rhombohedral sodium strontium antimonide Na₄SrSb₂ (R3̄m)
functional: HSE06+D3
formation energy: -0.72 eV per atom